YTaO2(TeO3)2 in Cmce | r²SCAN | electron effective mass m* 1.50 m0
SrZnFe(PO4)2 in P-1 | r2SCAN+U | electron effective mass m* 0.87 m0
C13H12Cl2N2OZn in P-1 | r2SCAN+rVV10 | electron effective mass m* 16.00 m0
Na6MnO4 in P63mc | r2SCAN+U | electron effective mass m* 0.31 m0
InRbICl in R3m | r2SCAN+rVV10 | electron effective mass m* 0.39 m0
C8H12N2NiO4S in Pmc21 | r2SCAN+rVV10 | electron effective mass m* 17.00 m0
Hg2VO7P in Cm | r²SCAN | electron effective mass m* 1.50 m0
KTl2CuCl5 in Ibam | r2SCAN+rVV10 | electron effective mass m* 5.80 m0